Simulation summary

DFT-PBE gives AuCoAs in P-62m (at 2.5 GPa) a net spin moment of 0.3 Bohr magnetons per atom. MACE-MPA-0 (machine-learned potential) gives tetragonal Ge1 Si2 Sn1 in P-4m2 (-3% axial strain in the [001] direction) an average volume per atom of 24 A^3/atom. RPBE gives monoclinic Ge15 Si1 in Pm (-4.5% axial strain in the [010] direction) a calculated bandgap of 0.0 eV. PET-OMat-S (machine-learned potential) gives tetragonal potassium tetrabromoplatinate(II) (K2PtBr4) in P4/mmm (biaxially strained by +2.4% in the (001) plane, cell otherwise fixed) a wavenumber of the lowest-lying optical phonon at the Brillouin zone centre (negative if imaginary) of 35.76 1/cm. DFT-PBEsol gives α-cuprous aluminum tetrachloride a wavenumber of the lowest-lying optical phonon at the Brillouin zone centre (negative if imaginary) of 52.76 1/cm, a mean high-frequency relative permittivity of 3.170, an orientationally averaged refractive index in the long-wavelength limit of 1.780 and a birefringence n∥ − n⊥ relative to the optic axis of 0.045. DFT-HSE06 predicts that GaAl3As3Sb in Ima2 (remark: doubtful: it includes the strain energy of another functional's geometry) has an energy relative to the ordered R3m structure of 2.930 meV per atom. HSE06@PBE gives CuPt-ordered InGaP2 in R3m (-1.5% biaxial strain in the (0001) plane) a calculated Eg (direct) of 1.563 eV. Measurements on unstrained InGaP2 (CuPt-ordered, R3m) find a band gap of 1.8 eV (298 K, approximate, spontaneously ordered sample). DFT-PBEsol predicts that a sheet of Bi2Te2Se (+0.75% biaxial strain in its plane) has an orientationally averaged effective hole mass (harmonic average) of 0.534 m0. DFT (LDA) gives orthorhombic Nb1 Si4 Ti1 Zr2 in Pmmm a DOS within ~0.2 eV of EF of 0.531 states/eV per atom. DFT-r2SCAN gives HgBa2Ca2Cu3O8 in P4/mmm (remark: doubtful) a DOS within ~0.4 eV of EF of 0.146 states/eV per atom. DFT-PBE gives orthorhombic Na2 O3 Pt1 in Fddd (biaxially strained by -3% in the (001) plane, cell otherwise fixed) (remark: doubtful) an electron band mass of 1.77 m0. SevenNet-l3i5 (machine-learned potential) predicts that trigonal Ge1 Pb2 Sn1 in P3m1 has a G_VRH of 5.42 GPa, a VRH Young's modulus of 15.58 GPa, a second-order elastic constant C11 of 46.63 GPa, a second-order elastic constant C12 of 34.35 GPa, a second-order elastic constant C13 of 40.34 GPa and a second-order elastic constant C33 of 73.04 GPa. DFT-PBE gives a nanosheet of Bi2 O4 Sr1 (under an in-plane biaxial strain of +0.75%) an electron band mass of 0.77 m0. PET-OMat-S (machine-learned potential) gives cubic Ge1 O4 Si1 in F-43m a G_VRH of 40.99 GPa, a VRH Young's modulus of 111.0 GPa, a second-order elastic constant C11 of 155.8 GPa, a second-order elastic constant C12 of 112.5 GPa, a second-order elastic constant C44 of 62.75 GPa and a Hill-averaged Poisson ratio of 0.354. DFT-r2SCAN predicts that trigonal C4 Hf2 Si1 W1 in P3m1 has a length of lattice vector a of 3.377 angstrom, a lattice constant c of 11.11 angstrom, a ρ_calc of 9.342 g/cc, an average nearest-neighbour interatomic distance of 2.002 angstrom, a smallest first-neighbour distance of silicon of 1.904 angstrom and a longest Si bond length in the first coordination shell of 2.014 angstrom. PBE+D3(BJ) gives tetragonal Bi1 Pb1 Pd1 in I4mm (+1% isotropic strain within the (001) plane) a density of states at the Fermi energy of 0.424 states/eV per atom, an average Fermi velocity of 8.622 10⁵ m/s, a strain energy per atom of 1.617 meV per atom and a mean in-plane stress (negative in compression) of 1.066 GPa.